Computed values

| Crystal | Symmetry | Case | Theory | Remark | Result |
|---|---|---|---|---|---|
| fcc Sn | - | (110) face, film thickness 8.5 Å | r2SCAN meta-GGA | - | density of states N(E) averaged over approximately E_F ± 0.2 eV 0.596 states/eV per atom |
| L10 NiFe | P4/mmm, no. 123 | (110) face, film thickness 7.0 Å | DFT (PBEsol) | - | density of states N(E) averaged over approximately E_F ± 0.2 eV 1.081 states/eV per atom; spin polarization ratio near the Fermi energy -65.74 %; maximum local spin moment 2.919 Bohr magnetons |
| CaZrAl2Pb2 | I4mm, no. 107 | (100) face, film thickness 4.3 Å | DFT-LDA | doubtful | density of states N(E) averaged over approximately E_F ± 0.2 eV 0.743 states/eV per atom |
| Bi | - | (11-20)-oriented film, ~12 Å thick, outermost Bi replaced by Sn | DFT (PBEsol) | - | density of states N(E) averaged over approximately E_F ± 0.2 eV 0.571 states/eV per atom |
| Hf2ZrSe3Te3 | Cm, no. 8 | two-dimensional structure, 2-layer | DFT (PBE) | - | density of states N(E) averaged over approximately E_F ± 0.2 eV 0.175 states/eV per atom |
| Ti2CrN3 | I4/mmm | (110) surface, 8.4 Å film | DFT (PBE) | - | density of states N(E) averaged over approximately E_F ± 0.2 eV 0.270 states/eV per atom; spin polarization ratio near the Fermi energy -12.36 %; maximum local spin moment 2.673 Bohr magnetons |
| Cu | - | - | DFT-LDA | - | density of states N(E) averaged over approximately E_F ± 0.2 eV 0.293 states/eV per atom; mean Fermi velocity ⟨v_F⟩ 11.09 10⁵ m/s |
| GeGa2Te4 | R3m, no. 160 | two-dimensional structure, 2-layer | DFT-LDA | doubtful: the k-mesh, or the interpolation on it, may be too coarse | density of states N(E) averaged over approximately E_F ± 0.2 eV 0.236 states/eV per atom |
| 4H-Ag | - | (0001) face, film thickness 11.7 Å | r2SCAN meta-GGA | - | density of states N(E) averaged over approximately E_F ± 0.2 eV 0.278 states/eV per atom |
| AuCuSn2 | - | (010)-oriented film, thickness ≈ 11 Å, indexed as {0001} in the underlying hexagonal cell, Si substituted for the outermost Sn | DFT (PBE) | - | density of states N(E) averaged over approximately E_F ± 0.2 eV 0.478 states/eV per atom |
| rock-salt HfN | Fm-3m | (001) surface, 4.5 Å film | DFT (PBE) | - | density of states N(E) averaged over approximately E_F ± 0.2 eV 0.486 states/eV per atom |
| Sc4CdPb | P-6m2, no. 187 | - | DFT (PBEsol) | - | density of states N(E) averaged over approximately E_F ± 0.2 eV 1.397 states/eV per atom |
| Ru3Pt | Imm2, no. 44 | (100) face, film thickness 8.1 Å | DFT (PBE) | - | density of states N(E) averaged over approximately E_F ± 0.2 eV 1.490 states/eV per atom |
| TiSSe | P63mc | sheet, 3 layers | PBE+D3(BJ) | doubtful: the k-mesh, or the interpolation on it, may be too coarse | density of states N(E) averaged over approximately E_F ± 0.2 eV 0.255 states/eV per atom |
| AuAg | - | (11-20) film, about 9 Å thick ({110} on the underlying cubic axes) | DFT-LDA | - | density of states N(E) averaged over approximately E_F ± 0.2 eV 0.347 states/eV per atom |
| VCoAg | Imm2, no. 44 | (100) face, film thickness 4.5 Å | DFT (PBE) | doubtful | density of states N(E) averaged over approximately E_F ± 0.2 eV 1.283 states/eV per atom |
| AlFe | Pm-3m, no. 221 | (110) face, film thickness 6.0 Å | DFT-LDA | - | density of states N(E) averaged over approximately E_F ± 0.2 eV 1.311 states/eV per atom; spin polarization ratio near the Fermi energy -64.48 %; maximum local spin moment 1.523 Bohr magnetons |
| MnP-type IrSi | Pnma | (100) surface, 8.3 Å film | DFT (PBE) | - | density of states N(E) averaged over approximately E_F ± 0.2 eV 0.610 states/eV per atom |
| MnFe2 | P-3m1, no. 164 | (0001) face, film thickness 4.9 Å | DFT (PBE) | - | density of states N(E) averaged over approximately E_F ± 0.2 eV 0.900 states/eV per atom; spin polarization ratio near the Fermi energy -28.75 %; maximum local spin moment 2.748 Bohr magnetons |
| AuIn | - | (110)-oriented film, ~8 Å thick, outermost Au replaced by Ag | DFT (PBEsol) | doubtful | density of states N(E) averaged over approximately E_F ± 0.2 eV 0.342 states/eV per atom |
| CoFe | R-3m, no. 166 | (10-10) face, film thickness 5.0 Å | DFT (PBE) | - | density of states N(E) averaged over approximately E_F ± 0.2 eV 1.230 states/eV per atom; spin polarization ratio near the Fermi energy -73.28 %; maximum local spin moment 3.031 Bohr magnetons |
| W2Ga5 | - | (100) film, about 14 Å thick, with Si for the outermost Ga | r2SCAN+rVV10 | - | density of states N(E) averaged over approximately E_F ± 0.2 eV 0.453 states/eV per atom |
| HfZrCN | P3m1, no. 156 | (11-20) face, film thickness 4.8 Å | DFT (PBE) | - | density of states N(E) averaged over approximately E_F ± 0.2 eV 0.581 states/eV per atom |
| rock-salt LaTe | Fm-3m | (110) surface, 11.3 Å film | DFT-LDA | doubtful | density of states N(E) averaged over approximately E_F ± 0.2 eV 0.819 states/eV per atom |
| Ta3B2 | - | (100) film, about 9 Å thick, with Mo for the outermost Ta | r2SCAN meta-GGA | - | density of states N(E) averaged over approximately E_F ± 0.2 eV 0.527 states/eV per atom |
| FePtGa2 | P4/mmm, no. 123 | (110) face, film thickness 4.2 Å | DFT (PBEsol) | doubtful | density of states N(E) averaged over approximately E_F ± 0.2 eV 1.524 states/eV per atom |
| WTe2 | Pmn21 | sheet, 2 layers | PBE+D3(BJ) | doubtful | density of states N(E) averaged over approximately E_F ± 0.2 eV 0.184 states/eV per atom |
| Ta2SiS2 | R-3m, no. 166 | - | DFT (PBE) | - | density of states N(E) averaged over approximately E_F ± 0.2 eV 0.336 states/eV per atom |
| HfTiSi2 | Pmc21, no. 26 | (010) face, film thickness 15.4 Å | DFT-LDA | - | density of states N(E) averaged over approximately E_F ± 0.2 eV 0.631 states/eV per atom |
| CoSi2 | - | (111) film, about 12 Å thick, with Cu for the outermost Si | DFT (PBE) | doubtful | density of states N(E) averaged over approximately E_F ± 0.2 eV 0.456 states/eV per atom |
| Ag2Cu3Al5 | C2/m, no. 12 | - | revPBE+D3(BJ) | - | density of states N(E) averaged over approximately E_F ± 0.2 eV 0.217 states/eV per atom |
| L21 AuAgZn2 | - | - | DFT (PBEsol) | - | density of states N(E) averaged over approximately E_F ± 0.2 eV 0.235 states/eV per atom; mean Fermi velocity ⟨v_F⟩ 14.31 10⁵ m/s |